{"compound": "NpCuNO", "space_group": "No. 129", "method": "rMS-RPBEl", "total magnetic moment per atom [μB per atom]": 0.75}